Simulation summary

An O atom (bonded to 1 In and 3 Ga; 3.70 Å from the defect) at interstitial H (charge -1; as H on metal; nearest metals Ga at 1.7 Å, Zn at 1.8 Å, Ga at 2.5 Å, In at 2.9 Å and In at 3.2 Å) in amorphous InGaZnO4 (cooled at 3 K/ps) was studied in r2SCAN (remark: such values missed their lab check; a learned potential made the glass; usually not the lowest form at this charge), where its quadrupole coupling C_Q of ¹⁷O equals 2.48 MHz and its field-gradient asymmetry η equals 0.76.

the reaction CH2CHCHCH* + O* → CH2CHCHC* + OH* on Rh(111) was studied in rev-vdW-DF2 (remark: not checked against measurements), where its reaction energy (each species adsorbed separately) equals 0.12 eV.